Calculated properties

optB86b-vdW gives a bilayer of GaSe-type GaInSe2 (Se-In-Ga-Se from the bottom) on GaSe-type GaInSe2 (Se-Ga-In-Se from the bottom) in AbbA BaaB stacking (sites lettered from the bottom, anions in capitals) (remark: not checked against measurements) a rigid-layer shear (C) mode frequency of 12.0 cm^-1 and a rigid-layer LBM frequency of 24.7 cm^-1.